First-principles data

| compound | symmetry | system | measured | functional | remark | result |
|---|---|---|---|---|---|---|
| Pd₂InSb | Pmn2₁ | (100) face, d_slab = 3.9 Å | - | PBEsol | - | mean nearest-neighbour distance 2.633 Å; geometric slab thickness excluding atomic radii 3.107 Å; smallest interatomic separation 2.612 Å |
| V2CrFe | P4/mmm | (110) surface, 4.0 Å film | - | PBEsol | doubtful | mean nearest-neighbour distance 2.309 Å; geometric slab thickness excluding atomic radii 1.962 Å; smallest interatomic separation 2.296 Å |
| 4H-gold | - | (0001) face, d_slab = 16.8 Å | - | PBEsol | - | mean nearest-neighbour distance 2.866 Å; geometric slab thickness excluding atomic radii 14.34 Å; smallest interatomic separation 2.866 Å |
| SrCaH₄ | Pmc2₁ | - | - | PBEsol | - | static dielectric constant κ 10.8 |
| NiRhAs₂Se₆ | C2 | - | - | rev-vdW-DF2 | - | density ρ 5.974 g/cm^3; mean nearest-neighbour distance 2.458 Å; a-axis length 6.435 Å; b 11.17 Å; c lattice constant 6.396 Å; β (conventional cell) 108.2 ° |
| PdTa2S4Se2 | - | sheet | - | PBE | doubtful | E_vac − E_F 5.29 eV |
| BaAlSi | P6̄m2 | (112̄0) face, d_slab = 10.7 Å | - | SCAN | doubtful: it includes the strain energy of another functional's geometry | surface energy γ 0.88 J m⁻² |
| IGZO | Cm | - | InGaZnO4 (amorphous): density 5.9 g/cm³ (film, X-ray reflectivity) | LDA | - | a-axis length 5.690 Å; b 3.286 Å; c lattice constant 8.723 Å; density ρ 6.550 g/cm^3; mean nearest-neighbour distance 1.965 Å; average distance d_avg from In to the 6 nearest atoms 2.173 Å |
| Mg₃Cd₂Zn₃Se₈ | Cmm2 | neutral vacant Mg site (Va_Mg) (site 2 of 2), periodic cell with 32 atoms | - | PBE+D3 | - | theoretical widest gap in the density of states around E_F 1.637 eV; theoretical occupied-unoccupied gap 0.000 eV |
| aluminum nitride | - | (101̄0) face, d_slab = 13.5 Å | bulk AlN (wurtzite, P63mc): band gap 5.9 eV (300 K) | PBEsol+D3(BJ) | - | theoretical bandgap 2.81 eV |
| Bi2Sb4Se6Te3 | C2/m | - | - | r2SCAN | - | hole conductivity effective mass (directional harmonic mean) 0.313 m_e |
| Sn₃GeSe₈ | P3̄m1 | two-dimensional crystal, 1 layer thick | - | LDA | - | CBM depth below vacuum 5.80 eV |